First-principles data

At the DFT-r2SCAN level, BaMgF4 (barium magnesium fluoride) [Cmc21] shows a largest Pockels coefficient of 0.98 pm/V, a largest n3r of 3.24 pm/V and a largest n3r over the permittivity along the field of 0.37 pm/V.
At the DFT-r2SCAN level, the calcium titanium oxide CaTi5O11 [Pnma] shows a highest mode slope of 5.5 cm-1/GPa, a highest mode Gruneisen parameter of 1.07, a least Gruneisen parameter of modes from 50 cm-1 of -2.5 and a bulk modulus of 178 GPa.